Simulation summary

Calculations on RbK2LaBr6 [R3] (-1% biaxial strain in the (0001) plane) with MACE-MPA-0+D3(BJ) (machine-learned potential) yield an E_strained − E_unstrained of 0.486 meV per atom and an average of the two in-plane principal stresses (tension taken as positive) of -0.177 GPa.
With rigid-ion Morse (force field), we obtain for Sr2Mg3O5 [Immm] (-0.8% uniaxial strain along [001]) an E_strained − E_unstrained of 0.432 meV per atom and a uniaxial stress (tension positive) of -1.328 GPa.
With r²SCAN, we obtain for chalcopyrite ZnSnAs2 [I-42d] (-0.8% uniaxial strain along [001]) an E_strained − E_unstrained of 0.306 meV per atom and a uniaxial stress (tension positive) of -0.496 GPa.
With r²SCAN, we obtain for B2NP [I-42d] (-2% uniaxial strain along [100]) an E_strained − E_unstrained of 5.199 meV per atom and a uniaxial stress (tension positive) of -9.388 GPa.
Calculations on BaSr5Si2O10 [Fmm2] (-3.6% biaxial strain in the (001) plane) with PBEsol yield an E_strained − E_unstrained of 20.55 meV per atom and an average of the two in-plane principal stresses (tension taken as positive) of -6.518 GPa.
Calculations on ordered In0.8Ga0.2Sb [Imm2] (+2.4% biaxial strain in the (001) plane) with LDA yield an E_strained − E_unstrained of 7.273 meV per atom and an average of the two in-plane principal stresses (tension taken as positive) of 1.481 GPa.
Calculations on AsSeCl [P3m1] (+3% biaxial strain in the (0001) plane) with r2SCAN+D3(BJ) yield an E_strained − E_unstrained of 13.63 meV per atom and an average of the two in-plane principal stresses (tension taken as positive) of 2.907 GPa.
With r2SCAN+rVV10, we obtain for Cd2Zn3SSe4 [R3m] (-3% biaxial strain in the (11-20) plane) an E_strained − E_unstrained of 14.12 meV per atom and an average of the two in-plane principal stresses (tension taken as positive) of -3.091 GPa.
Calculations on zinc blende ZnS (-0.8% biaxial strain in the (110) plane) with vdW-DF3-opt1 yield an E_strained − E_unstrained of 1.147 meV per atom and an average of the two in-plane principal stresses (tension taken as positive) of -1.170 GPa.
With MACE-MPA-0 (machine-learned potential), we obtain for eta-AuSn4 [Ccce] (+3% uniaxial strain along [100]) an E_strained − E_unstrained of 2.580 meV per atom and a uniaxial stress (tension positive) of 1.040 GPa.
Calculations on 27R-SiC [R3m] (+1.5% uniaxial strain along [1-100]) with PBEsol yield an E_strained − E_unstrained of 3.330 meV per atom and a uniaxial stress (tension positive) of 6.864 GPa.
With vdW-DF3-opt1, we obtain for Cs3RbTe2 [P-4m2] (+0.75% biaxial strain in the (001) plane) an E_strained − E_unstrained of 0.356 meV per atom and an average of the two in-plane principal stresses (tension taken as positive) of 0.140 GPa.
Calculations on BaZnO2 [Cmcm] (-0.5% biaxial strain in the (001) plane) with LDA yield an E_strained − E_unstrained of 0.671 meV per atom and an average of the two in-plane principal stresses (tension taken as positive) of -1.285 GPa.
Calculations on Nb2VMn3 [P4/mmm] (+3% biaxial strain in the (110) plane) with MACE-MPA-0 (machine-learned potential) yield an E_strained − E_unstrained of 19.46 meV per atom and an average of the two in-plane principal stresses (tension taken as positive) of 7.007 GPa.
With PET-MAD-S 1.6+D3(BJ) (machine-learned potential), we obtain for Sr3CaSe8 [P2] (+1.6% uniaxial strain along [001]) an E_strained − E_unstrained of 0.550 meV per atom and a uniaxial stress (tension positive) of 0.391 GPa.
Calculations on CdGaAlSSe3 [P1] (-2% biaxial strain in the (001) plane) with TM (remark: doubtful: the cell isn't fully relaxed) yield an E_strained − E_unstrained of 3.068 meV per atom and an average of the two in-plane principal stresses (tension taken as positive) of -0.967 GPa.
With LDA, we obtain for CdSiP2 [I-42d] (+1.2% uniaxial strain along [110]) an E_strained − E_unstrained of 0.978 meV per atom and a uniaxial stress (tension positive) of 1.288 GPa.
Calculations on RbBrF2 [R-3m] (-2.25% biaxial strain in the (0001) plane) with PBEsol+D3(BJ) yield an E_strained − E_unstrained of 1.838 meV per atom and an average of the two in-plane principal stresses (tension taken as positive) of -0.391 GPa.
Calculations on B6P2AsSb3 [P3m1] (-0.8% biaxial strain in the (10-10) plane) with PET-MAD-S 1.6 (machine-learned potential) yield an E_strained − E_unstrained of 1.897 meV per atom and an average of the two in-plane principal stresses (tension taken as positive) of -2.618 GPa.
With r²SCAN, we obtain for GaAl3BAs5 [R3m] (-2.25% biaxial strain in the (0001) plane) an E_strained − E_unstrained of 12.26 meV per atom and an average of the two in-plane principal stresses (tension taken as positive) of -4.284 GPa.
With PBEsol, we obtain for L21 TaFe2Al (+2.4% biaxial strain in the (110) plane) an E_strained − E_unstrained of 20.06 meV per atom and an average of the two in-plane principal stresses (tension taken as positive) of 10.37 GPa.
With PET-OMat-S (machine-learned potential), we obtain for Sc2Se2Te [Immm] (+1.5% biaxial strain in the (100) plane, other dimensions held) an E_strained − E_unstrained of 4.029 meV per atom and an average of the two in-plane principal stresses (tension taken as positive) of 1.488 GPa.
Calculations on Cu2ZnSiS2Te2 [C2] (-0.75% biaxial strain in the (001) plane) with PET-MAD-S 1.6 (machine-learned potential) yield an E_strained − E_unstrained of 0.793 meV per atom and an average of the two in-plane principal stresses (tension taken as positive) of -0.784 GPa.
Calculations on YScAu2Ge2 [P3m1] (+1.6% biaxial strain in the (0001) plane) with MS-B86bl yield an E_strained − E_unstrained of 7.725 meV per atom and an average of the two in-plane principal stresses (tension taken as positive) of 4.093 GPa.
With WC, we obtain for AgAlS2 [P3m1] (-0.8% biaxial strain in the (11-20) plane) an E_strained − E_unstrained of 1.319 meV per atom and an average of the two in-plane principal stresses (tension taken as positive) of -1.478 GPa.
With PET-OMat-S (machine-learned potential), we obtain for CsKAg2ZrS4 [P2] (-1.2% biaxial strain in the (010) plane) an E_strained − E_unstrained of 1.292 meV per atom and an average of the two in-plane principal stresses (tension taken as positive) of -0.610 GPa.
With r²SCAN, we obtain for AlB5P5As [Pm] (+1% uniaxial strain along [010]) an E_strained − E_unstrained of 1.197 meV per atom and a uniaxial stress (tension positive) of 2.905 GPa.
With PBEsol, we obtain for zinc blende CdS (+1% uniaxial strain along [110]) an E_strained − E_unstrained of 0.377 meV per atom and a uniaxial stress (tension positive) of 0.495 GPa.
Calculations on rock salt CdSe (-2.4% biaxial strain in the (110) plane) with PET-MAD-S 1.6 (machine-learned potential) yield an E_strained − E_unstrained of 9.744 meV per atom and an average of the two in-plane principal stresses (tension taken as positive) of -2.869 GPa.
Calculations on Ag2CdPbS2Se2 [Fmm2] (+1.2% shear strain between [100] and [010]) with HSE12+SOC yield an E_strained − E_unstrained of 0.094 meV per atom and a shear stress τ of 0.091 GPa.
With MS-PBEl, we obtain for CdHg2Zn2Se5 [R3m] (+3.6% biaxial strain in the (0001) plane) an E_strained − E_unstrained of 18.50 meV per atom and an average of the two in-plane principal stresses (tension taken as positive) of 2.946 GPa.
With PBEsol, we obtain for Sr2AuBiO6 [C2/m] (+1.6% biaxial strain in the (010) plane) an E_strained − E_unstrained of 3.389 meV per atom and an average of the two in-plane principal stresses (tension taken as positive) of 2.241 GPa.